Calculations on SnTi2MoS8 (P3m1, #156) (constrained to the SnHf2MoS8 lattice) with optB88-vdW yield a density of states within about 0.4 eV of the Fermi level of 0.357 states/eV per atom.
With DFT-PBEsol, we obtain for Hf2TaSiO8 (P-4m2) (at 1.5 GPa) a density of states within about 0.4 eV of the Fermi level of 0.207 states/eV per atom.
Calculations on ZrMoMnOs (I-4m2, #119) with DFT-PBE yield a density of states within about 0.4 eV of the Fermi level of 0.929 states/eV per atom and a largest spin moment on one atom of 1.537 μB.
Calculations on ordered W0.75Mo0.25 (C2/m, #12) (ordered Immm structure) with PW91 yield a density of states within about 0.4 eV of the Fermi level of 0.530 states/eV per atom and an energy relative to the P2/m order of -2.324 meV/atom.
Calculations on MnBiO4 (Cmcm, #63) with DFT-PBEsol yield a density of states within about 0.4 eV of the Fermi level of 0.479 states/eV per atom.
Calculations on As8Te9 (R-3m, #166) (biaxially strained by -1.5% in the (0001) plane, cell otherwise fixed) with PBE+D4 yield a density of states within about 0.4 eV of the Fermi level of 0.199 states/eV per atom.
With DFT-PBEsol, we obtain for ordered Hf0.5Zr0.5NbO4 (Pm, #6) ([001] axis strained uniaxially by +1.5%) (remark: doubtful) a density of states within about 0.4 eV of the Fermi level of 0.416 states/eV per atom.
Calculations on WTa3SSe7 (P3m1, #156) with DFT (r2SCAN) yield a density of states within about 0.4 eV of the Fermi level of 0.489 states/eV per atom.
With optB88-vdW, we obtain for Hf6CN5 (C2/m, #12) a density of states within about 0.4 eV of the Fermi level of 0.250 states/eV per atom.
Calculations on Y3Sc2AlN6 (P3m1, #156) (P3m1 atomic arrangement with 7% mixed pairs) with DFT (LDA) yield a density of states within about 0.4 eV of the Fermi level of 0.041 states/eV per atom.
With WC, we obtain for Sb4P3I3 (Pm, #6) (under 3 GPa) a density of states within about 0.4 eV of the Fermi level of 0.274 states/eV per atom.
Calculations on Ta6AlSiC4 (P-6m2) with DFT-PBE yield a density of states within about 0.4 eV of the Fermi level of 0.335 states/eV per atom.
Calculations on LaIr3 (R-3m, #166) with r2SCAN+rVV10 (remark: doubtful: the average over energy may be far from the value at the Fermi level itself, and can even change the other way) yield a density of states within about 0.4 eV of the Fermi level of 0.801 states/eV per atom.
With vdW-DF-cx, we obtain for NbWMo2S8 (Cm) (at 6 GPa) (remark: doubtful) a density of states within about 0.4 eV of the Fermi level of 0.234 states/eV per atom.
Calculations on Sb2TaOsO8 (I-4) with DFT-PBE yield a density of states within about 0.4 eV of the Fermi level of 0.238 states/eV per atom, a spin polarisation near the Fermi level of -24.54 % and a largest spin moment on one atom of 0.440 μB.
With SCAN, we obtain for Ni4GeSi3 (P21) (-3% biaxial strain in the (001) plane) a density of states within about 0.4 eV of the Fermi level of 0.251 states/eV per atom.
With DFT (LDA), we obtain for RuCo2PdSi8 (Pmmm) a density of states within about 0.4 eV of the Fermi level of 0.322 states/eV per atom.
With DFT (r2SCAN), we obtain for ordered NbWSe2.5Te1.5 (P3m1, #156) a density of states within about 0.4 eV of the Fermi level of 0.401 states/eV per atom.
With DFT-PBEsol, we obtain for Mo2Nb4C3N3 (P3m1) a density of states within about 0.4 eV of the Fermi level of 0.335 states/eV per atom.
Calculations on ordered Ta0.5Nb0.5Ru (P4mm, #99) (under biaxial strain of +3% in the (110) plane) with DFT (r2SCAN) yield a density of states within about 0.4 eV of the Fermi level of 0.747 states/eV per atom, an energy relative to the unstrained cell of 26.45 meV/atom and a mean in-plane stress, positive in tension of 8.369 GPa.
With rev-vdW-DF2, we obtain for Mo3ReS8 (Imm2, #44) (under biaxial strain of +2% in the (010) plane) a density of states within about 0.4 eV of the Fermi level of 0.332 states/eV per atom, an energy relative to the unstrained cell of 8.632 meV/atom and a mean in-plane stress, positive in tension of 3.886 GPa.
With PW91, we obtain for HfTiVN3 (P3m1, #156) a density of states within about 0.4 eV of the Fermi level of 0.535 states/eV per atom.
Calculations on WS3 (Imma) with DFT-PBE yield a density of states within about 0.4 eV of the Fermi level of 0.532 states/eV per atom.
Calculations on TaTiC2 (P-6m2, #187) with DFT-PBEsol yield a density of states within about 0.4 eV of the Fermi level of 0.437 states/eV per atom.